First-principles data

Q: What does Boltzmann equation in PET-MAD, on a structure that the potential relaxed and DFT didn't give for La3SbO3 (P-31c) (temperature: 300)?
A: The MLIP-BTE ⟨κ_lat⟩ at 300 K is 2.48 W m⁻¹ K⁻¹, the lattice thermal conductivity along the most conductive direction at 300 K from the Boltzmann transport equation with a machine-learned potential is 2.61 W m⁻¹ K⁻¹, the lowest principal lattice thermal conductivity (LTC) at 300 K from a phonon BTE calculation with a machine learning potential (MLP) is 2.21 W m⁻¹ K⁻¹, the max-to-min anisotropy ratio of the phonon thermal conductivity at 300 K from BTE calculations with a machine-learned force field is 1.18, the MLIP-BTE average κ_lat at 300 K with no isotope scattering is 2.48 W m⁻¹ K⁻¹ and the average phonon linewidth as a percentage of frequency at 300 K from a BTE calculation with a machine learning potential (MLP) is 2.14 %.

Task: estimate the r2SCAN result for LaTa3O6 (P6322).
Answer: K_0 173 GPa

Q: What does r2SCAN give for Be16BC7 (Fm-3m)?
A: The modulus of elasticity in shear is 214 GPa and the modulus of elasticity in tension is 472 GPa.

Q: What does r²SCAN with the coupling to phonons give for Sc5S4Cl2 (P-3m1) (spin-orbit: if heavy)?
A: The γ (r2SCAN, with SOC correction if any) is 28.07 mJ/(mol K²).

Q: What does r²SCAN, of the electrons alone, at long wavelengths give for TiHf2O6 (C2/c)?
A: The birefringence magnitude is 0.128 and the real part of the refractive index is 2.221.

Q: What does Boltzmann equation in PET-MAD, on a structure that the potential relaxed and DFT didn't give for BeOsMo3O8 (P63mc) (temperature: 300)?
A: The off-diagonal share of the lattice thermal conductivity at 300 K in an MLIP-based BTE calculation is 2.20 %, the τ_4ph⁻¹/τ_tot⁻¹ for heat-carrying phonons at T = 300 K (machine-learned potential, Boltzmann equation) is 2.0 %, the κ-weighted median phonon MFP (MLIP, BTE, 300 K) is 54.1 nm, the lattice thermal conductivity κ_a at 300 K (Boltzmann transport, ML potential) is 11.80 W m⁻¹ K⁻¹, the bb component of the lattice thermal conductivity tensor at 300 K (BTE with MLIP force constants) is 11.80 W m⁻¹ K⁻¹ and the c-axis lattice thermal conductivity at 300 K from the Boltzmann transport equation with a machine-learned potential is 9.15 W m⁻¹ K⁻¹.

Task: estimate the r2SCAN result for Sn3In3Li2 (P-3m1).
Answer: cell volume per atom 27.9 Å³/atom

Q: What does HSE06 give for Cs4Ba3BiC4O12SeF3 (Pmm2)?
A: The calculated VBM–CBM gap is 1.50 eV.

Task: estimate the r²SCAN+U result for WOF2 (I4/m).
Answer: density 6.50 g/cm³ and formation energy with respect to competing phases 34 meV/atom

Task: estimate the r2SCAN result for Ir3Ba4LiN6 (Im-3m).
Answer: K_0 60 GPa

Task: estimate the r2SCAN result for cubic zirconium trialuminide.
Answer: K_0 111 GPa

Q: What does r²SCAN+rVV10 give for Ga2HgSi6Se2 (P-3m1)?
A: The E_f is -0.23 eV atom⁻¹.

Q: What does harmonic phonons (r²SCAN, with PBEsol+U's Born charges) give for TiNi2ZnLi2O6 (C2/m)?
A: The lowest Γ-point optical phonon frequency (r2SCAN, negative if imaginary) is 109 cm^-1, the highest zone-centre mode frequency from r²SCAN, neglecting LO–TO splitting is 623 cm^-1, the min. cell-doubling phonon freq. (r2SCAN, imaginary as negative) is 91 cm^-1, the most negative vibrational frequency with the r2SCAN meta-GGA (0 if all frequencies are real) is 0 cm^-1, the phonon cutoff frequency from r2SCAN is 691 cm^-1 and the r²SCAN mean phonon frequency is 343 cm^-1.

Task: estimate the HSE06 result for GeAsTe3 (R-3).
Answer: calculated VBM–CBM gap 1.52 eV

Q: What does isotropic Eliashberg theory in r²SCAN give for BeNi2Si (Fm-3m)?
A: The T_c obtained from the isotropic Eliashberg equations with the r²SCAN functional is 0.5 K.

Task: estimate the HSE06 result for BaTl2Te2 (R-3m).
Answer: calculated direct band gap 2.13 eV and calculated E_g^SOC 1.57 eV